Within r2SCAN-D4 on a saddle from the learned potential OrbMol-v2, the gas-phase ligand exchange Rh(CH3)3F3 + Al(CH3)3 → Rh(CH3)4F2 + Al(CH3)2F (remark: not checked against measurements; DFT didn't confirm this saddle; a species has a lower, rearranged form) is found to have a transition-state electronic energy relative to the separated reactants (doublet path, step 1 of 2) of -191.6 kJ/mol and a transition-state electronic energy relative to the separated reactants (doublet path, step 2 of 2) of -286.2 kJ/mol. the gas-phase ligand-exchange reaction WHCl5 + SiH4 → WH2Cl4 + SiH3Cl was studied in r2SCAN-D4 on a saddle from the learned potential OrbMol-v2 (remark: not checked against measurements; DFT didn't confirm this saddle), where its transition-state electronic energy relative to the separated reactants (singlet path) equals 12.1 kJ/mol. the gas-phase reaction IrF6 + CH3SH → Ir(CH3S)F5 + HF was studied in PW6B95-D3(BJ) on a saddle from the learned potential OrbMol-v2 (remark: not checked against measurements; DFT didn't confirm this saddle; strong spin-orbit coupling is left out), where its transition-state electronic energy relative to the separated reactants (quartet path, step 1 of 2) equals -58.3 kJ/mol. Within PW6B95-D3(BJ) on a saddle from the learned potential OrbMol-v2, the gas-phase ligand-exchange reaction VOCl3 + Al(C2H5)3 → VO(C2H5)Cl2 + Al(C2H5)2Cl (remark: not checked against measurements; DFT didn't confirm this saddle) is found to have a transition-state electronic energy relative to the separated reactants (singlet path, step 2 of 2) of -63.5 kJ/mol. the gas-phase insertion reaction of SiCl2 with Ta(CH3)3Cl2 giving Ta(SiCl2CH3)(CH3)2Cl2 was studied in ωB97M-V on a saddle from the learned potential OrbMol-v2 (remark: not checked against measurements; DFT didn't confirm this saddle), where its transition-state electronic energy relative to the separated reactants (singlet path) equals -14.0 kJ/mol. Within ωB97M-V on a saddle from the learned potential OrbMol-v2, the gas-phase ligand exchange Ir(Me-amd)(CO)2 + AlH3 → IrH(CO)2 + AlH2(Me-amd) (Me-amd: N,N'-dimethylacetamidinate) (remark: not checked against measurements; DFT didn't confirm this saddle) is found to have a transition-state electronic energy relative to the separated reactants (singlet path, step 2 of 2) of -223.6 kJ/mol. Within PW6B95-D3(BJ) on a saddle from the learned potential OrbMol-v2, the gas-phase ligand exchange PtF6 + SiCl4 → PtClF5 + SiCl3F (remark: not checked against measurements; DFT didn't confirm this saddle; strong spin-orbit coupling is left out) is found to have a transition-state electronic energy relative to the separated reactants (triplet path, step 1 of 2) of -44.6 kJ/mol. the gas-phase reaction Ti(N(CH3)2)4 + cyclo[NHSiH2NHSiH2] → Ti(NHSiH2NHSiH2N(CH3)2)(N(CH3)2)3 (second reactant: a molecular model of a silazane ring of two Si; surface modeled: silicon nitride) was studied in PW6B95-D3(BJ) on a saddle from the learned potential OrbMol-v2 (remark: not checked against measurements; DFT didn't confirm this saddle; a structure keeps a stray imaginary mode), where its transition-state electronic energy relative to the separated reactants (singlet path) equals -36.7 kJ/mol.